Computed values

Calculations on Sr2AlFeO6 (strontium aluminum iron oxide) [Fm-3m] with DFT (r2SCAN) (remark: not the ground state; doubtful: the cell and its end members may not have kept one structure) yield an enthalpy of mixing ΔH_mix from the Pm-3m end members SrFeO3 and SrAlO3 of -41.97 meV/atom.